crystal & symmetry & case & method & remark & result \\
\hline
NaAg3HfTe4 & P-43m & +2.4% uniaxial strain along [001], other dimensions held & SevenNet-0 (machine-learned potential) & - & ΔE vs. the undeformed cell 1.704 meV atom⁻¹; tension-positive uniaxial stress 0.694 GPa \\
KC$_2$N$_2$I & No. 12 & under uniaxial strain of +2% in the [010] direction, other dimensions fixed & PET-OMat-S+D3(BJ) (machine-learned potential) & - & ΔE vs. the undeformed cell 0.569 meV atom⁻¹; tension-positive uniaxial stress 0.303 GPa \\
Cd$_5$HgO$_6$ & No. 12 & +1.6% biaxial strain in (001), no Poisson relaxation & SevenNet-0 (machine-learned potential) & - & ΔE vs. the undeformed cell 6.199 meV atom⁻¹; average in-plane stress (tensile positive) 4.325 GPa \\
Al4Zr2C5 & R-3m & +1.5% biaxial strain in the (10-10) plane, other dimensions held & MACE-MPA-0 (machine-learned potential) & - & ΔE vs. the undeformed cell 7.203 meV atom⁻¹; average in-plane stress (tensile positive) 6.106 GPa \\
LiH4PCO3 & P21/c & -1.2% uniaxial strain along [010] & r²SCAN+D3(BJ)-ATM & - & ΔE vs. the undeformed cell 0.170 meV atom⁻¹; tension-positive uniaxial stress -0.446 GPa \\
ordered Cd$_{0.2}$Hg$_{0.8}$Se & No. 82 & -3% biaxial strain parallel to (001) & Stillinger-Weber (force field) & - & ΔE vs. the undeformed cell 11.40 meV atom⁻¹; average in-plane stress (tensile positive) -2.205 GPa \\
Fe$_7$Ni & No. 47 & +2% biaxial strain parallel to (100) & GGA-PBEsol & doubtful & ΔE vs. the undeformed cell 4.926 meV atom⁻¹ \\
BaRh$_3$Zn$_2$ & No. 191 & -2.4% biaxial strain parallel to (0001) & HSE & - & ΔE vs. the undeformed cell 12.98 meV atom⁻¹; average in-plane stress (tensile positive) -4.977 GPa \\